Relaxed structures from a DFT study of Cl on C's site at the Si core of the basal 30° Shockley partial in SiC (P63mc)

They can include metastable forms and reference structures, such as a clean host or a free molecule. Learned potentials proposed many of the starting structures, and made any amorphous part.

The defect in the perfect supercell (C447ClSi448, charge +2, net moment 1 μB), relaxed in r2SCAN:
896
Lattice="18.6574 -20.1532 -1.5388 18.6574 20.1532 1.5388 0 0 12.3107" pbc="T T T"
C 17.758 -15.723 0.017
Si 15.958 -15.086 0.001
Si 21.345 -15.085 0.023
C 15.988 -13.216 0.001
C 21.327 -13.216 0.002
Si 14.204 -12.585 0
Si 19.548 -12.585 0.001
Si 24.884 -12.59 0.001
C 14.214 -10.696 0
C 19.546 -10.699 -0.001
C 24.878 -10.7 0
Si 10.659 -10.075 0
Si 15.99 -10.07 0.001
Si 21.325 -10.07 0.001
Si 26.656 -10.075 0.001
C 10.662 -8.188 0.001
C 15.992 -8.186 0
C 21.323 -8.186 0
C 26.653 -8.188 0
Si 7.11 -7.562 0.001
Si 12.438 -7.555 0.001
Si 17.768 -7.552 0
Si 23.101 -7.554 0
Si 28.43 -7.559 0.001
C 7.111 -5.665 0.001
C 12.439 -5.662 0.001
C 17.769 -5.661 0
C 23.099 -5.662 0
C 28.429 -5.664 0.001
Si 5.338 -5.049 0.001
Si 10.664 -5.039 0.001
Si 15.992 -5.036 0
Si 21.323 -5.036 0
Si 26.651 -5.039 0.001
Si 31.978 -5.047 0.001
C 5.336 -3.155 0.001
C 10.664 -3.151 0.001
C 26.652 -3.151 0
C 31.98 -3.154 0.001
C 15.993 -3.149 0
C 21.322 -3.15 0
Si 3.566 -2.538 0.002
Si 8.89 -2.521 0.001
Si 14.217 -2.518 0.001
Si 19.546 -2.518 0
Si 24.874 -2.519 0
Si 30.2 -2.522 0.001
C 35.512 -0.661 0.004
C 3.562 -0.633 0.003
C 8.888 -0.626 0.001
C 14.216 -0.624 0.001
C 19.545 -0.624 0
C 24.874 -0.625 0
C 30.205 -0.625 0.001
Si 5.35 -0.007 0.002
Si 10.668 -0.002 0.001
Si 15.994 -0.001 0.001
Si 21.321 -0.001 0
Si 26.648 -0.001 0
Si 17.599 -17.522 0.293
C 15.095 -15.737 1.54
C 20.436 -15.73 1.54
C 13.324 -13.224 1.539
C 18.658 -13.215 1.541
C 23.991 -13.224 1.54
Si 16.876 -12.583 1.543
Si 22.22 -12.583 1.544
C 11.549 -10.7 1.539
C 16.88 -10.697 1.539
C 22.213 -10.696 1.54
Si 13.324 -10.072 1.54
Si 18.657 -10.069 1.539
Si 23.992 -10.072 1.539
C 7.997 -8.19 1.54
C 13.326 -8.187 1.539
C 18.657 -8.186 1.538
C 23.988 -8.187 1.539
C 29.318 -8.19 1.54
Si 9.774 -7.558 1.54
Si 15.103 -7.553 1.539
Si 20.435 -7.552 1.539
Si 25.766 -7.556 1.539
C 9.775 -5.663 1.54
C 15.104 -5.661 1.539
C 20.434 -5.661 1.539
C 25.764 -5.663 1.539
C 31.094 -5.666 1.54
Si 8 -5.043 1.54
Si 13.328 -5.037 1.54
Si 18.657 -5.035 1.539
Si 23.987 -5.037 1.539
Si 29.315 -5.042 1.539
C 7.999 -3.152 1.54
C 23.987 -3.15 1.539
C 29.316 -3.152 1.539
C 13.328 -3.15 1.54
C 18.658 -3.149 1.539
Si 6.228 -2.526 1.541
Si 11.553 -2.52 1.54
Si 16.881 -2.518 1.539
Si 22.21 -2.518 1.539
Si 27.537 -2.52 1.539
Si 32.859 -2.529 1.542
C 6.224 -0.627 1.542
C 11.552 -0.625 1.54
C 16.881 -0.624 1.539
C 22.21 -0.624 1.539
C 27.539 -0.625 1.539
C 32.87 -0.627 1.539
Si 2.693 -0.024 1.542
Si 8.007 -0.003 1.541
Si 13.331 -0.001 1.54
Si 18.658 0 1.539
Si 23.985 -0.001 1.539
Si 29.311 -0.002 1.539
C 8.004 1.887 1.542
C 13.329 1.887 1.54
C 18.657 1.888 1.539
C 23.985 1.888 1.539
C 29.312 1.887 1.539
Si 9.784 2.519 1.541
Si 15.107 2.518 1.54
Si 20.433 2.518 1.539
Si 25.759 2.519 1.538
Si 31.078 2.522 1.537
C 4.451 4.415 1.543
C 9.777 4.413 1.54
C 15.105 4.413 1.54
C 20.434 4.413 1.539
C 25.762 4.413 1.539
C 31.091 4.415 1.539
Si 8.006 5.041 1.541
Si 13.33 5.036 1.54
Si 18.657 5.035 1.539
Si 23.985 5.036 1.539
Si 29.308 5.04 1.539
C 7.999 6.927 1.54
C 13.328 6.925 1.54
C 18.657 6.925 1.539
C 23.987 6.925 1.539
C 29.316 6.927 1.539
Si 11.553 7.556 1.54
Si 16.881 7.553 1.54
Si 22.21 7.554 1.539
Si 27.537 7.558 1.539
C 16.881 9.45 1.54
C 22.211 9.45 1.54
C 11.55 9.451 1.54
C 27.541 9.452 1.539
Si 13.327 10.072 1.54
Si 18.658 10.068 1.54
Si 23.988 10.071 1.539
C 13.325 11.961 1.54
C 18.658 11.961 1.54
C 23.99 11.961 1.54
Si 15.101 12.586 1.54
Si 20.435 12.584 1.54
C 15.101 14.484 1.54
C 20.436 14.487 1.54
Si 18.658 15.092 1.541
C 18.658 17.016 1.542
Si 16.839 17.573 1.54
Si 18.659 19.686 1.544
C 18.664 -18.273 1.565
Si 20.447 -17.616 1.556
Si 18.668 -15.084 1.563
C 0.908 -0.663 1.569
Si 34.636 -0.022 1.557
C 2.695 1.88 1.561
C 34.623 1.881 1.55
Si 4.5 2.524 1.561
Si 17.759 -17.629 3.121
C 17.768 -15.736 3.079
Si 15.983 -15.106 3.083
Si 21.334 -15.104 3.086
C 15.991 -13.224 3.078
C 21.325 -13.222 3.078
Si 14.209 -12.589 3.079
Si 19.551 -12.58 3.081
Si 24.884 -12.59 3.08
C 14.215 -10.699 3.078
C 19.548 -10.694 3.077
C 24.878 -10.699 3.078
Si 10.659 -10.076 3.078
Si 15.989 -10.07 3.079
Si 21.325 -10.068 3.078
Si 26.656 -10.075 3.078
C 10.662 -8.188 3.078
C 15.992 -8.186 3.078
C 21.323 -8.185 3.078
C 26.653 -8.188 3.078
Si 7.11 -7.561 3.079
Si 12.438 -7.555 3.078
Si 17.768 -7.552 3.078
Si 23.101 -7.553 3.078
Si 28.43 -7.559 3.078
C 7.11 -5.665 3.079
C 12.439 -5.662 3.078
C 17.769 -5.661 3.078
C 23.099 -5.661 3.078
C 28.429 -5.664 3.078
Si 5.336 -5.047 3.08
Si 10.664 -5.04 3.079
Si 15.992 -5.036 3.078
Si 21.323 -5.036 3.078
Si 26.651 -5.039 3.078
Si 31.979 -5.046 3.08
C 5.336 -3.154 3.08
C 10.664 -3.151 3.079
C 26.651 -3.151 3.078
C 31.98 -3.153 3.08
C 15.993 -3.149 3.078
C 21.322 -3.149 3.078
Si 3.566 -2.531 3.086
Si 8.89 -2.522 3.079
Si 14.217 -2.518 3.078
Si 19.546 -2.518 3.078
Si 24.873 -2.519 3.078
Si 30.199 -2.523 3.079
C 3.559 -0.629 3.081
C 8.888 -0.626 3.08
C 14.216 -0.624 3.078
C 19.545 -0.624 3.078
C 24.874 -0.625 3.078
C 30.203 -0.627 3.078
C 35.536 -0.633 3.082
Si 5.346 -0.008 3.083
Si 10.668 -0.002 3.079
Si 15.994 -0.001 3.078
Si 21.321 -0.001 3.078
Si 26.648 -0.001 3.078
Si 31.971 -0.007 3.082
C 5.348 1.883 3.092
C 10.666 1.887 3.079
C 15.993 1.888 3.078
C 21.321 1.888 3.078
C 26.648 1.887 3.077
C 31.965 1.884 3.08
Si 7.129 2.52 3.084
Si 12.444 2.519 3.079
Si 17.77 2.518 3.078
Si 23.096 2.518 3.078
Si 28.419 2.519 3.077
Si 33.715 2.525 3.106
C 7.114 4.414 3.08
C 12.441 4.413 3.079
C 17.769 4.413 3.078
C 23.098 4.413 3.078
C 28.426 4.414 3.077
Si 5.346 5.046 3.086
Si 10.667 5.038 3.079
Si 15.994 5.035 3.078
Si 21.321 5.035 3.078
Si 26.647 5.038 3.078
Si 31.967 5.045 3.079
C 10.663 6.926 3.079
C 15.992 6.925 3.078
C 21.322 6.925 3.078
C 26.651 6.926 3.078
Si 8.889 7.559 3.079
Si 14.216 7.554 3.079
Si 19.546 7.553 3.078
Si 24.874 7.555 3.078
Si 30.2 7.561 3.078
C 14.215 9.45 3.078
C 19.546 9.45 3.078
C 8.885 9.452 3.078
C 24.876 9.45 3.078
Si 10.663 10.075 3.078
Si 15.992 10.069 3.079
Si 21.323 10.069 3.078
Si 26.652 10.074 3.078
C 15.992 11.961 3.079
C 21.324 11.961 3.079
Si 12.437 12.591 3.079
Si 17.768 12.584 3.079
Si 23.103 12.586 3.079
C 17.768 14.486 3.079
C 23.105 14.483 3.079
Si 15.984 15.092 3.083
Si 21.332 15.091 3.082
C 15.983 16.987 3.087
C 21.337 16.986 3.083
Si 19.569 17.571 3.116
C 18.661 -18.269 4.619
Si 20.438 -17.629 4.62
C 15.098 -15.742 4.615
C 20.436 -15.736 4.616
Si 18.663 -15.099 4.615
C 13.324 -13.225 4.616
C 18.66 -13.217 4.614
C 23.991 -13.225 4.617
Si 16.879 -12.586 4.617
Si 22.218 -12.587 4.617
C 11.549 -10.7 4.617
C 16.881 -10.696 4.616
C 22.213 -10.697 4.616
Si 13.324 -10.073 4.617
Si 18.657 -10.066 4.616
Si 23.991 -10.072 4.617
C 7.997 -8.189 4.617
C 13.327 -8.187 4.617
C 18.657 -8.184 4.616
C 23.988 -8.187 4.617
C 29.318 -8.19 4.617
Si 9.774 -7.558 4.617
Si 15.103 -7.553 4.617
Si 20.435 -7.551 4.617
Si 25.765 -7.556 4.617
C 9.775 -5.663 4.617
C 15.104 -5.661 4.617
C 20.434 -5.66 4.617
C 25.764 -5.663 4.617
C 31.093 -5.666 4.618
Si 8 -5.042 4.618
Si 13.328 -5.037 4.617
Si 18.658 -5.035 4.617
Si 23.987 -5.037 4.617
Si 29.315 -5.042 4.617
C 8 -3.152 4.618
C 29.316 -3.152 4.617
C 13.328 -3.15 4.617
C 18.658 -3.149 4.617
C 23.987 -3.15 4.617
Si 6.228 -2.525 4.62
Si 11.554 -2.52 4.617
Si 16.881 -2.518 4.617
Si 22.21 -2.518 4.617
Si 27.537 -2.521 4.617
Si 32.866 -2.526 4.619
C 0.891 -0.63 4.619
C 6.224 -0.628 4.62
C 11.552 -0.625 4.618
C 16.881 -0.624 4.617
C 22.21 -0.624 4.617
C 27.538 -0.626 4.617
C 32.869 -0.627 4.617
Si 2.671 -0.005 4.62
Si 8.006 -0.003 4.619
Si 13.331 -0.001 4.617
Si 18.658 0 4.617
Si 23.985 -0.001 4.617
Si 29.31 -0.003 4.617
Si 34.639 -0.008 4.626
C 2.669 1.888 4.617
C 8.005 1.886 4.62
C 13.329 1.887 4.617
C 18.657 1.888 4.617
C 23.985 1.887 4.616
C 29.308 1.887 4.616
C 34.644 1.887 4.616
Si 4.454 2.522 4.624
Si 9.784 2.519 4.619
Si 15.107 2.518 4.617
Si 20.433 2.518 4.617
Si 25.758 2.519 4.616
Si 31.074 2.521 4.621
C 4.447 4.415 4.618
C 9.777 4.413 4.618
C 15.105 4.413 4.617
C 20.434 4.413 4.617
C 25.762 4.413 4.616
C 31.089 4.414 4.617
Si 8.006 5.04 4.619
Si 13.33 5.036 4.617
Si 18.657 5.035 4.617
Si 23.984 5.036 4.617
Si 29.308 5.04 4.617
C 7.999 6.927 4.617
C 13.328 6.925 4.617
C 18.657 6.925 4.617
C 23.987 6.925 4.617
C 29.316 6.927 4.617
Si 11.553 7.556 4.617
Si 16.881 7.553 4.617
Si 22.21 7.554 4.617
Si 27.537 7.558 4.617
C 16.881 9.449 4.617
C 22.211 9.45 4.617
C 11.55 9.451 4.617
C 27.541 9.452 4.617
Si 13.327 10.071 4.617
Si 18.657 10.068 4.617
Si 23.988 10.071 4.617
C 13.325 11.961 4.617
C 18.657 11.961 4.618
C 23.989 11.962 4.618
Si 15.101 12.586 4.619
Si 20.436 12.584 4.619
C 15.1 14.483 4.62
C 20.436 14.483 4.619
Si 18.657 15.091 4.625
C 18.654 16.985 4.629
Si 16.875 17.615 4.624
Si 18.647 20.13 4.637
Si 17.746 -17.624 6.144
C 17.771 -15.729 6.146
Si 19.552 -12.577 6.149
Si 15.984 -15.106 6.152
Si 21.332 -15.105 6.15
C 15.99 -13.222 6.154
C 21.325 -13.222 6.155
Si 14.209 -12.588 6.155
Si 24.883 -12.591 6.155
C 14.214 -10.697 6.155
C 19.548 -10.692 6.154
C 24.878 -10.699 6.156
Si 10.659 -10.075 6.155
Si 15.989 -10.069 6.154
Si 21.325 -10.067 6.154
Si 26.656 -10.075 6.156
C 10.662 -8.188 6.155
C 15.992 -8.185 6.155
C 21.324 -8.184 6.155
C 26.653 -8.188 6.156
Si 7.109 -7.561 6.156
Si 12.438 -7.555 6.155
Si 17.769 -7.552 6.155
Si 23.101 -7.553 6.155
Si 28.43 -7.559 6.156
C 7.109 -5.664 6.156
C 12.439 -5.662 6.156
C 17.769 -5.661 6.156
C 23.1 -5.661 6.156
C 28.429 -5.664 6.156
Si 5.335 -5.045 6.156
Si 10.664 -5.039 6.156
Si 15.993 -5.036 6.156
Si 21.323 -5.036 6.156
Si 26.651 -5.039 6.156
Si 31.979 -5.045 6.156
C 5.333 -3.153 6.157
C 10.664 -3.151 6.156
C 26.651 -3.151 6.156
C 31.981 -3.154 6.156
C 15.993 -3.149 6.156
C 21.322 -3.149 6.156
Si 3.561 -2.525 6.157
Si 8.891 -2.522 6.156
Si 14.217 -2.518 6.156
Si 19.546 -2.518 6.156
Si 24.873 -2.519 6.156
Si 30.201 -2.522 6.156
C 3.556 -0.625 6.157
C 8.888 -0.626 6.157
C 14.216 -0.624 6.156
C 19.545 -0.624 6.156
C 24.874 -0.625 6.155
C 30.202 -0.627 6.155
C 35.539 -0.632 6.155
Si 5.338 -0.004 6.157
Si 10.668 -0.002 6.157
Si 15.994 -0.001 6.156
Si 21.321 -0.001 6.156
Si 26.647 -0.001 6.155
Si 31.973 -0.003 6.157
C 5.337 1.886 6.156
C 10.667 1.887 6.157
C 15.993 1.888 6.156
C 21.321 1.888 6.156
C 26.646 1.887 6.155
C 31.97 1.887 6.152
Si 7.119 2.52 6.156
Si 12.445 2.519 6.156
Si 17.77 2.518 6.156
Si 23.096 2.518 6.155
Si 28.417 2.519 6.155
Si 33.739 2.516 6.153
C 7.112 4.414 6.156
C 12.441 4.413 6.156
C 17.769 4.413 6.156
C 23.098 4.413 6.155
C 28.425 4.414 6.154
Si 5.341 5.043 6.157
Si 10.668 5.038 6.156
Si 15.994 5.035 6.156
Si 21.321 5.035 6.156
Si 26.647 5.038 6.155
Si 31.974 5.042 6.155
C 10.663 6.926 6.156
C 15.992 6.925 6.156
C 21.322 6.925 6.156
C 26.651 6.926 6.155
Si 8.89 7.559 6.156
Si 14.217 7.554 6.156
Si 19.546 7.553 6.156
Si 24.874 7.556 6.156
Si 30.201 7.56 6.155
C 14.215 9.449 6.156
C 19.546 9.449 6.156
C 8.885 9.452 6.156
C 24.876 9.451 6.156
Si 10.663 10.075 6.156
Si 15.992 10.069 6.157
Si 21.323 10.069 6.156
Si 26.652 10.075 6.156
C 15.991 11.96 6.157
C 21.324 11.961 6.157
Si 12.436 12.591 6.156
Si 17.767 12.584 6.158
Si 23.102 12.589 6.156
C 17.766 14.481 6.159
C 23.101 14.487 6.156
Si 15.988 15.102 6.158
Si 21.326 15.103 6.158
C 15.989 16.996 6.158
C 21.325 16.999 6.158
Si 19.55 17.62 6.165
C 18.694 -18.296 7.658
Si 20.444 -17.621 7.681
C 15.088 -15.73 7.691
C 20.434 -15.731 7.694
Si 18.665 -15.071 7.668
C 13.321 -13.22 7.693
C 18.66 -13.205 7.688
C 23.991 -13.224 7.694
Si 16.875 -12.579 7.689
Si 22.219 -12.584 7.689
C 11.548 -10.698 7.694
C 16.88 -10.693 7.693
C 22.212 -10.696 7.694
Si 13.323 -10.071 7.693
Si 18.657 -10.068 7.693
Si 23.992 -10.072 7.694
C 7.997 -8.189 7.695
C 13.326 -8.185 7.694
C 18.658 -8.185 7.695
C 23.988 -8.187 7.694
C 29.318 -8.19 7.695
Si 9.774 -7.558 7.694
Si 15.103 -7.553 7.694
Si 20.435 -7.552 7.694
Si 25.766 -7.556 7.695
C 9.775 -5.663 7.695
C 15.104 -5.661 7.695
C 20.434 -5.661 7.694
C 25.764 -5.663 7.695
C 31.093 -5.666 7.694
Si 8 -5.042 7.695
Si 13.328 -5.037 7.695
Si 18.658 -5.035 7.694
Si 23.987 -5.037 7.695
Si 29.315 -5.042 7.695
C 7.999 -3.152 7.695
C 23.987 -3.15 7.695
C 29.316 -3.152 7.694
C 13.328 -3.15 7.695
C 18.658 -3.149 7.695
Si 6.227 -2.525 7.694
Si 11.554 -2.52 7.695
Si 16.881 -2.518 7.695
Si 22.21 -2.518 7.694
Si 27.537 -2.521 7.694
Si 32.865 -2.527 7.694
C 0.892 -0.635 7.693
C 6.223 -0.628 7.694
C 11.552 -0.625 7.695
C 16.881 -0.624 7.695
C 22.21 -0.624 7.694
C 27.538 -0.626 7.694
C 32.867 -0.63 7.694
Si 2.669 -0.003 7.694
Si 8.005 -0.003 7.694
Si 13.331 -0.001 7.695
Si 18.658 0 7.695
Si 23.985 -0.001 7.694
Si 29.31 -0.002 7.694
Si 34.636 -0.009 7.685
C 2.673 1.889 7.695
C 8.003 1.886 7.693
C 13.329 1.887 7.695
C 18.657 1.888 7.695
C 23.985 1.887 7.694
C 29.307 1.887 7.691
C 34.633 1.872 7.674
Si 4.454 2.523 7.689
Si 9.783 2.519 7.694
Si 15.107 2.518 7.695
Si 20.433 2.518 7.695
Si 25.759 2.519 7.694
Si 31.076 2.52 7.69
C 4.446 4.415 7.695
C 9.777 4.413 7.695
C 15.105 4.413 7.695
C 20.434 4.413 7.694
C 25.762 4.413 7.694
C 31.087 4.415 7.691
Si 8.005 5.04 7.693
Si 13.33 5.036 7.695
Si 18.657 5.035 7.695
Si 23.985 5.036 7.694
Si 29.308 5.04 7.693
C 7.999 6.927 7.695
C 13.328 6.925 7.695
C 18.657 6.925 7.695
C 23.987 6.925 7.694
C 29.315 6.927 7.694
Si 11.553 7.556 7.695
Si 16.881 7.553 7.695
Si 22.21 7.554 7.695
Si 27.537 7.558 7.694
C 16.881 9.449 7.695
C 22.211 9.45 7.695
C 11.55 9.451 7.695
C 27.541 9.452 7.694
Si 13.327 10.072 7.695
Si 18.658 10.068 7.695
Si 23.988 10.072 7.695
C 13.326 11.962 7.695
C 18.658 11.959 7.695
C 23.989 11.962 7.695
Si 15.101 12.588 7.695
Si 20.435 12.586 7.695
C 15.101 14.486 7.695
C 20.435 14.485 7.695
Si 18.658 15.1 7.695
C 18.657 16.994 7.695
Si 16.879 17.623 7.695
Si 18.654 20.146 7.698
Si 17.47 -17.44 8.722
C 17.756 -15.698 9.213
Si 15.959 -15.073 9.225
Si 21.343 -15.086 9.209
C 15.984 -13.205 9.232
C 21.326 -13.217 9.232
Si 14.202 -12.58 9.232
Si 19.548 -12.584 9.231
Si 24.884 -12.59 9.232
C 14.212 -10.693 9.233
C 19.546 -10.698 9.235
C 24.877 -10.7 9.233
Si 10.659 -10.075 9.233
Si 15.989 -10.069 9.233
Si 21.325 -10.07 9.233
Si 26.656 -10.075 9.233
C 10.662 -8.188 9.233
C 15.992 -8.186 9.234
C 21.323 -8.186 9.233
C 26.653 -8.188 9.234
Si 7.11 -7.561 9.233
Si 12.438 -7.555 9.233
Si 17.769 -7.552 9.233
Si 23.101 -7.554 9.233
Si 28.43 -7.559 9.234
C 7.11 -5.665 9.234
C 12.439 -5.662 9.233
C 17.769 -5.661 9.233
C 23.099 -5.662 9.233
C 28.429 -5.664 9.234
Si 5.336 -5.047 9.233
Si 10.664 -5.039 9.233
Si 15.993 -5.036 9.233
Si 21.323 -5.036 9.233
Si 26.651 -5.039 9.233
Si 31.978 -5.047 9.233
C 5.336 -3.153 9.233
C 10.664 -3.151 9.234
C 26.652 -3.151 9.233
C 31.979 -3.156 9.232
C 15.993 -3.149 9.234
C 21.322 -3.15 9.233
Si 3.565 -2.53 9.228
Si 8.89 -2.522 9.234
Si 14.217 -2.518 9.234
Si 19.546 -2.518 9.233
Si 24.874 -2.519 9.233
Si 30.199 -2.523 9.232
C 3.557 -0.628 9.234
C 8.888 -0.626 9.234
C 14.216 -0.625 9.234
C 19.545 -0.624 9.233
C 24.874 -0.625 9.233
C 30.202 -0.627 9.233
C 35.537 -0.631 9.233
Si 5.344 -0.007 9.231
Si 10.668 -0.002 9.234
Si 15.994 -0.001 9.234
Si 21.321 -0.001 9.233
Si 26.648 -0.001 9.233
Si 31.972 -0.002 9.229
C 5.346 1.884 9.224
C 10.665 1.887 9.233
C 15.993 1.888 9.234
C 21.321 1.888 9.233
C 26.649 1.887 9.233
C 31.965 1.887 9.224
Si 7.127 2.521 9.229
Si 12.444 2.519 9.234
Si 17.77 2.518 9.234
Si 23.096 2.518 9.233
Si 28.421 2.519 9.232
Si 33.735 2.526 9.206
C 7.113 4.414 9.233
C 12.441 4.413 9.234
C 17.769 4.413 9.233
C 23.098 4.413 9.233
C 28.427 4.414 9.232
Si 5.345 5.046 9.227
Si 10.667 5.038 9.233
Si 15.993 5.035 9.234
Si 21.321 5.035 9.233
Si 26.648 5.037 9.233
Si 31.965 5.048 9.229
C 10.663 6.926 9.234
C 15.992 6.925 9.234
C 21.322 6.925 9.233
C 26.651 6.926 9.233
Si 8.889 7.559 9.233
Si 14.217 7.554 9.234
Si 19.546 7.553 9.234
Si 24.874 7.555 9.233
Si 30.199 7.563 9.232
C 14.215 9.45 9.234
C 19.546 9.449 9.234
C 8.885 9.452 9.234
C 24.876 9.451 9.233
Si 10.663 10.075 9.234
Si 15.992 10.069 9.233
Si 21.323 10.069 9.233
Si 26.652 10.075 9.233
C 15.991 11.96 9.233
C 21.324 11.961 9.233
Si 12.436 12.591 9.233
Si 17.767 12.584 9.233
Si 23.102 12.589 9.233
C 17.766 14.482 9.232
C 23.102 14.487 9.234
Si 15.988 15.103 9.232
Si 21.327 15.103 9.233
C 15.99 16.997 9.233
C 21.326 16.998 9.233
Si 19.551 17.62 9.226
Cl 18.657 -18.307 10.766
Si 20.777 -17.522 10.776
C 15.101 -15.731 10.769
C 20.457 -15.724 10.773
Si 18.654 -15.118 10.766
C 13.323 -13.223 10.772
C 18.659 -13.239 10.773
C 23.991 -13.225 10.772
Si 16.877 -12.585 10.772
Si 22.221 -12.584 10.772
C 11.548 -10.699 10.772
C 16.883 -10.698 10.772
C 22.213 -10.697 10.772
Si 13.322 -10.07 10.772
Si 18.657 -10.068 10.772
Si 23.992 -10.072 10.772
C 7.997 -8.19 10.772
C 13.326 -8.185 10.773
C 18.658 -8.185 10.772
C 23.988 -8.187 10.772
C 29.318 -8.19 10.772
Si 9.774 -7.558 10.772
Si 15.103 -7.553 10.772
Si 20.435 -7.552 10.772
Si 25.766 -7.556 10.772
C 9.775 -5.663 10.773
C 15.104 -5.661 10.772
C 20.434 -5.661 10.772
C 25.764 -5.663 10.772
C 31.094 -5.666 10.773
Si 8 -5.043 10.772
Si 13.328 -5.037 10.772
Si 18.657 -5.036 10.772
Si 23.987 -5.037 10.772
Si 29.315 -5.042 10.772
C 7.999 -3.152 10.773
C 23.987 -3.15 10.772
C 29.316 -3.152 10.772
C 13.328 -3.15 10.773
C 18.657 -3.149 10.772
Si 6.228 -2.525 10.772
Si 11.553 -2.52 10.773
Si 16.881 -2.518 10.772
Si 22.21 -2.518 10.772
Si 27.537 -2.52 10.772
Si 32.857 -2.53 10.769
C 0.906 -0.663 10.753
C 6.224 -0.627 10.772
C 11.552 -0.625 10.773
C 16.881 -0.624 10.773
C 22.21 -0.625 10.772
C 27.539 -0.625 10.772
C 32.867 -0.633 10.771
Si 2.69 -0.022 10.775
Si 8.007 -0.003 10.772
Si 13.331 -0.001 10.773
Si 18.658 0 10.772
Si 23.985 -0.001 10.772
Si 29.312 -0.002 10.771
Si 34.632 -0.019 10.758
C 2.694 1.881 10.76
C 8.003 1.887 10.772
C 13.329 1.887 10.773
C 18.657 1.888 10.772
C 23.985 1.888 10.772
C 29.313 1.887 10.772
C 34.593 1.859 10.778
Si 4.498 2.525 10.756
Si 9.784 2.519 10.772
Si 15.107 2.518 10.773
Si 20.433 2.518 10.772
Si 25.759 2.519 10.772
Si 31.083 2.521 10.767
C 4.45 4.416 10.77
C 9.777 4.413 10.773
C 15.105 4.413 10.773
C 20.434 4.413 10.772
C 25.763 4.413 10.772
C 31.09 4.416 10.771
Si 8.005 5.04 10.772
Si 13.33 5.036 10.773
Si 18.657 5.035 10.772
Si 23.985 5.036 10.772
Si 29.309 5.04 10.771
C 7.998 6.927 10.772
C 13.328 6.925 10.773
C 18.657 6.925 10.772
C 23.987 6.925 10.772
C 29.316 6.928 10.772
Si 11.553 7.556 10.773
Si 16.881 7.553 10.773
Si 22.21 7.554 10.772
Si 27.537 7.558 10.772
C 16.881 9.449 10.773
C 22.211 9.45 10.772
C 11.55 9.451 10.773
C 27.541 9.452 10.772
Si 13.327 10.072 10.772
Si 18.657 10.069 10.773
Si 23.988 10.071 10.772
C 13.325 11.961 10.772
C 18.657 11.961 10.773
C 23.99 11.962 10.772
Si 15.101 12.586 10.771
Si 20.436 12.585 10.771
C 15.1 14.483 10.77
C 20.436 14.484 10.772
Si 18.657 15.092 10.767
C 18.655 16.987 10.763
Si 16.875 17.619 10.768
Si 18.653 20.133 10.757
Si 31.976 -0.002 12.309
C 5.344 1.887 12.313
C 10.665 1.887 12.312
C 15.993 1.888 12.311
C 21.321 1.888 12.311
C 26.649 1.887 12.311
C 31.977 1.89 12.313
Si 7.13 2.521 12.312
Si 12.444 2.519 12.311
Si 17.77 2.518 12.311
Si 23.096 2.518 12.311
Si 28.421 2.519 12.31
Si 33.737 2.532 12.307
C 7.113 4.414 12.312
C 12.441 4.413 12.311
C 17.769 4.413 12.311
C 23.098 4.413 12.311
C 28.426 4.414 12.311
Si 5.346 5.046 12.311
Si 10.667 5.038 12.312
Si 15.994 5.035 12.311
Si 21.321 5.035 12.311
Si 26.647 5.038 12.311
Si 31.967 5.045 12.309
C 10.663 6.926 12.311
C 15.992 6.925 12.311
C 21.322 6.925 12.311
C 26.651 6.926 12.311
Si 8.889 7.559 12.311
Si 14.216 7.554 12.311
Si 19.546 7.553 12.311
Si 24.874 7.555 12.311
Si 30.199 7.562 12.311
C 19.546 9.45 12.311
C 8.885 9.452 12.311
C 14.215 9.45 12.311
C 24.876 9.45 12.311
Si 10.663 10.075 12.311
Si 15.992 10.069 12.311
Si 21.323 10.069 12.311
Si 26.652 10.074 12.311
C 15.992 11.961 12.311
C 21.324 11.961 12.312
Si 12.437 12.591 12.311
Si 17.768 12.584 12.312
Si 23.103 12.586 12.311
C 17.768 14.487 12.312
C 23.105 14.483 12.312
Si 15.985 15.093 12.307
Si 21.332 15.092 12.309
C 15.982 16.987 12.304
C 21.336 16.987 12.309
Si 19.568 17.573 12.279
